Calculated properties

crystalline Ir3Ru on top of a-ZrO2 by r2SCAN with HSE06 band edges (remark: a learned potential made the glass; doubtful) → barrier height Φ_Bp 3.147 eV
Rh3Sn on top of a-HfO2 by r2SCAN with HSE06 band edges (remark: a learned potential made the glass; doubtful) → barrier height Φ_Bp 3.414 eV
Os3Ta on amorphous Al2O3 by r2SCAN with HSE06 band edges (remark: a learned potential made the glass; doubtful) → barrier height Φ_Bp 3.887 eV
crystalline Ta3WC4 on amorphous HfO2 by r2SCAN with HSE06 band edges (remark: a learned potential made the glass; doubtful) → barrier height Φ_Bp 3.96 eV
crystalline HfZrC2 on top of a-HfO2, with 2 interfacial O atoms per nm² by r2SCAN with HSE06 band edges (remark: a learned potential made the glass; doubtful) → barrier height Φ_Bp 4.533 eV
Co3Cd on top of a-HfO2 by r2SCAN with HSE06 band edges (remark: a learned potential made the glass; doubtful) → barrier height Φ_Bp 4.034 eV
Ni3Sn on top of a-ZrO2 by r2SCAN with HSE06 band edges (remark: a learned potential made the glass; doubtful) → barrier height Φ_Bp 3.626 eV
crystalline Ru3Zr on top of a-ZrO2 by r2SCAN with HSE06 band edges (remark: a learned potential made the glass; doubtful) → barrier height Φ_Bp 3.723 eV
a-Ca0.7Y0.3O0.84N0.21 in contact with GaN by r2SCAN with hybrid band edges (remark: a learned potential made the glass) → band offset VBM(GaN) − VBM(Ca0.7Y0.3O0.84N0.21) -0.627 eV
amorphous Nb1O1.82N0.45 on 4H-SiC by r2SCAN with hybrid band edges (remark: a learned potential made the glass) → band offset VBM(4H-SiC) − VBM(Nb1O1.82N0.45) 1.318 eV
Ta3Mg on top of a-ZrO2 by r2SCAN with HSE06 band edges (remark: a learned potential made the glass; doubtful) → barrier height Φ_Bp 4.354 eV
crystalline Ag on top of a-Al2O3, with 4.5 interfacial O atoms per nm² by r2SCAN with HSE06 band edges (remark: a learned potential made the glass; doubtful) → barrier height Φ_Bp 2.677 eV
a-Hf0.6Sm0.4O1.8 in contact with GaN by r2SCAN with hybrid band edges (remark: a learned potential made the glass; 4f levels left out) → band offset VBM(GaN) − VBM(Hf0.6Sm0.4O1.8) 1.147 eV
a-Ti0.8Hf0.2O2 in contact with 4H-SiC by r2SCAN with hybrid band edges (remark: a learned potential made the glass) → band offset VBM(4H-SiC) − VBM(Ti0.8Hf0.2O2) 2.017 eV
largely disordered Mg3Tl on top of a-Al2O3, with 4.5 interfacial O atoms per nm² by r2SCAN with HSE06 band edges (remark: a learned potential made the glass; doubtful) → barrier height Φ_Bp 5.167 eV
film of Fm-3m TbAs(100) on R-3m Bi2Se3(0001) by r2SCAN+rVV10 with HSE06 band edges (remark: this method failed a lab check: a barrier's change between two metals on one substrate; 4f levels left out) → barrier height Φ_Bp 1.15 eV
a-ScTbO3 in contact with Si(001) by r2SCAN with dielectric-dependent hybrid r2SCAN band edges (remark: a learned potential made the glass; this method failed its lab check; 4f levels left out) → band offset VBM(Si) − VBM(ScTbO3) 3.21 eV, internal photoemission barrier 2.74 eV
largely disordered Be3Ta on top of a-HfO2, with 2 interfacial O atoms per nm² by r2SCAN with HSE06 band edges (remark: a learned potential made the glass; doubtful) → barrier height Φ_Bp 4.269 eV
RuW on top of a-ZrO2 by r2SCAN with HSE06 band edges (remark: a learned potential made the glass; doubtful) → barrier height Φ_Bp 3.722 eV
Ir3Co on top of a-SiO2 by r2SCAN with HSE06 band edges (remark: a learned potential made the glass; doubtful) → barrier height Φ_Bp 4.355 eV
crystalline Hf3AlN4 on top of a-HfSiO4, with 4.5 interfacial O atoms per nm² by r2SCAN with HSE06 band edges (remark: a learned potential made the glass; doubtful) → barrier height Φ_Bp 4.796 eV
largely disordered Sr3Ir on top of a-Al2O3, with 2 interfacial O atoms per nm² by r2SCAN with HSE06 band edges (remark: a learned potential made the glass; doubtful) → barrier height Φ_Bp 5.559 eV
In3Hf on top of a-Al2O3 by r2SCAN with HSE06 band edges (remark: a learned potential made the glass; doubtful) → barrier height Φ_Bp 4.361 eV
amorphous Ga0.8Ta0.2O1.7 on GaN by r2SCAN with hybrid band edges (remark: a learned potential made the glass) → band offset VBM(GaN) − VBM(Ga0.8Ta0.2O1.7) 1.334 eV
crystalline TaAlC2 on top of a-HfO2, with 4.5 interfacial O atoms per nm² by r2SCAN with HSE06 band edges (remark: a learned potential made the glass; doubtful) → barrier height Φ_Bp 4.214 eV
RuO2(110)/BiOBr monolayer contact by r2SCAN+rVV10 with HSE06 band edges (remark: this method failed a lab check: a barrier's change between two contacts, against spectra) → barrier height Φ_Bp 2.762 eV
film of Pm-3m YbHg(110) on Fm-3m PbSe(110) by r2SCAN+rVV10 with HSE06 band edges (remark: this method failed a lab check: a barrier's change between two metals on one substrate) → barrier height Φ_Bp 0.72 eV
amorphous Si0.7Y0.3O1.85 on 4H-SiC by r2SCAN with hybrid band edges (remark: a learned potential made the glass) → band offset VBM(4H-SiC) − VBM(Si0.7Y0.3O1.85) 2.711 eV
crystalline Ru3Ir on top of a-HfO2, with 4.5 interfacial O atoms per nm² by r2SCAN with HSE06 band edges (remark: a learned potential made the glass; doubtful) → barrier height Φ_Bp 2.735 eV
a-Ta2O5 in contact with Si(001) by r2SCAN with hybrid band edges (remark: a learned potential made the glass; this method failed its lab check) → band offset VBM(Si) − VBM(Ta2O5) 3.79 eV, internal photoemission barrier 1.54 eV; vs lab value: the interface of Si with Ta2O5: valence band offset = 3.25 eV (Si's edge is the higher, film, XPS)
film of R-3m SrSn2As2(0001) on Pnma BiF3(100) by r2SCAN+rVV10 with HSE06 band edges (remark: this method failed a lab check: a barrier's change between two metals on one substrate) → barrier height Φ_Bp 4.64 eV
a-Lu0.7Hf0.3O1.65 in contact with GaN by r2SCAN with hybrid band edges (remark: a learned potential made the glass) → band offset VBM(GaN) − VBM(Lu0.7Hf0.3O1.65) 1.243 eV